Cd₄SeS₃ (Pmn2₁)
functional: r2SCAN+rVV10
energy spacing of the two uppermost valence bands: 0.00 eV

La₅O₄(TeO₃)₂Br₃ (C2/m)
functional: r2SCAN
energy spacing of the two uppermost valence bands: 0.00 eV

C₂₈H₂₆N₄O₆ (P1̄)
functional: r2SCAN+rVV10
energy spacing of the two uppermost valence bands: 0.02 eV

BSe (P-3m1)
functional: r2SCAN+rVV10
energy spacing of the two uppermost valence bands: 0.92 eV